Calculated properties

## CaAuZn3 (Cmcm, orthorhombic)
r²SCAN results
states at the Fermi level: 0.43 per eV per atom